Calculated properties

| compound | symmetry | case | method | calculated band gap [eV] |
|---|---|---|---|---|
| lead(II) zirconate | Amm2, No. 38 | +1.5% strain applied along the [001] axis | HSE06 | 3.71 |